## Ti$_{2}$CuGe (P4/mmm)
rSCAN results
remark: doubtful: it includes the strain energy of another functional's geometry
formation enthalpy: -0.39 eV per atom